- trimethyl(pyrrolidino)silane adsorbed on α-cristobalite SiO2(101) with 2.4 OSiMe3 and 2.4 OH per nm², coverage 0.61 per nm², intact: HSE06-D3//r2SCAN+rVV10 (remark: not checked against measurements; distant slab atoms move, so it may depend on the cell's size; one of several forms of this termination) electronic adsorption energy ΔE_ads, exothermic negative -0.69 eV